Calculated properties

monoclinic ordered Ge1.5Si1.5N4 [C2], under uniaxial strain of +2.4% in the [100] direction by PET-OMat-S (machine-learned potential) => atomic volume 11 Å³/atom